When Zn2VSc in P4/mmm is calculated with SevenNet-l3i5 (machine-learned potential), the lowest optical phonon at the zone centre (negative if imaginary) is 159.9 cm⁻¹. We ran rev-vdW-DF2 on 1T-PtSe2 in P-3m1 and found that its lowest optical phonon at the zone centre (negative if imaginary) is 158.6 cm⁻¹. When rock-salt PbTe in Fm-3m (-2.4% uniaxial strain along [001]) is calculated with PBEsol, the lowest optical phonon at the zone centre (negative if imaginary) is 40.68 cm⁻¹. When GeSiO4 in I-4m2 (on the lattice of SnSiO4) is calculated with PBEsol, the lowest optical phonon at the zone centre (negative if imaginary) is 164.0 cm⁻¹. When TiNi4GeO8 in F-43m is calculated with PBEsol (remark: not the ground state), the lowest optical phonon at the zone centre (negative if imaginary) is 158.3 cm⁻¹. We ran r2SCAN on SnPdSc in F-43m and found that its lowest optical phonon at the zone centre (negative if imaginary) is 149.2 cm⁻¹. We ran PET-OMat-S (machine-learned potential) on MgKAs in P4/nmm and found that its lowest optical phonon at the zone centre (negative if imaginary) is 95.42 cm⁻¹. When ZnBeS2 in R3m is calculated with PBEsol, the lowest optical phonon at the zone centre (negative if imaginary) is 110.0 cm⁻¹, the mean electronic relative permittivity is 5.728 and the long-wavelength refractive index (mean over directions) is 2.393. We ran PBE on RuSi2 in Fm-3m and found that its lowest optical phonon at the zone centre (negative if imaginary) is 248.5 cm⁻¹. When ZrWGe2Si2 in Amm2 is calculated with PET-OMAD-S (machine-learned potential), the lowest optical phonon at the zone centre (negative if imaginary) is 75.89 cm⁻¹. When AuHf2 in I4/mmm (in the Hf2Cu lattice) is calculated with r2SCAN, the lowest optical phonon at the zone centre (negative if imaginary) is 106.4 cm⁻¹. When Ta2LuScO8 in P2 is calculated with MACE-MPA-0 (machine-learned potential), the lowest optical phonon at the zone centre (negative if imaginary) is 94.54 cm⁻¹. We ran MACE-MPA-0+D3(BJ) (machine-learned potential) on Al4PAsSb2 in Cm (under biaxial strain of +2% in the (100) plane) and found that its lowest optical phonon at the zone centre (negative if imaginary) is 62.86 cm⁻¹. We ran PBE on InAlPSb in R3m (-1% uniaxial strain along [11-20]) and found that its lowest optical phonon at the zone centre (negative if imaginary) is 51.05 cm⁻¹. We ran PBEsol on hexagonal close-packed Al and found that its lowest optical phonon at the zone centre (negative if imaginary) is 140.6 cm⁻¹. We ran r2SCAN+D3(BJ) on GaTlPAs in Pmm2 (+2% [001] uniaxial strain) and found that its lowest optical phonon at the zone centre (negative if imaginary) is 52.00 cm⁻¹.